DFT results

[MACE-MPA-0 (machine-learned potential)] trigonal CdHgS3Zn in P3m1, trigonal: elastic modulus C44 = 15.34 GPa, Hill-averaged Poisson ratio = 0.348, longitudinal acoustic velocity (polycrystalline average) = 3.815 km s⁻¹, transverse acoustic velocity vT in polycrystalline form = 1.840 km s⁻¹, Debye temperature from elastic constants = 212.1 K
[GGA-PBEsol] cubic Mn4N in Pm-3m, cubic: elastic modulus C44 = 142.1 GPa, highest spin magnetic moment among all atomic sites = 2.980 μB, Hill-averaged Poisson ratio = 0.233, longitudinal acoustic velocity (polycrystalline average) = 7.667 km s⁻¹, transverse acoustic velocity vT in polycrystalline form = 4.521 km s⁻¹, Debye temperature from elastic constants = 692.1 K; vs expt.: ordered moment = 3.8 μB (for Mn, 1a site)
[rigid-ion Morse (force field)] tetragonal CaO6Ti2Zn in P4/mmm, tetragonal: elastic modulus C44 = 111.2 GPa, Hill-averaged Poisson ratio = 0.255, longitudinal acoustic velocity (polycrystalline average) = 8.352 km s⁻¹, transverse acoustic velocity vT in polycrystalline form = 4.788 km s⁻¹, Debye temperature from elastic constants = 706.2 K
[SevenNet-l3i5 (machine-learned potential)] tetragonal Cl2K2Na2O in I4/mmm, tetragonal: elastic modulus C44 = 6.29 GPa